non-crystalline HfO₂ layer over a non-crystalline InGa₃Zn₂O₈ underlayer, Hf atom (bonded to 5 O at 2.04 to 2.40 Å and 1 N at 2.04 Å; bonded to the added N; 2.4 Å into the amorphous HfO2 from the interface) at an O vacancy with added N (charge -1; 1.0 Å into the amorphous HfO2 from the interface) in a stack; r2SCAN ΔSCF on HSE06 geometries (remark: atoms' shifts narrowly missed their lab check; one small model of the interface; the frozen core made Hf's shifts 21% too large in test molecules); core-level Hf 4f binding-energy shift (relative to the same atom without the defect) -0.76 eV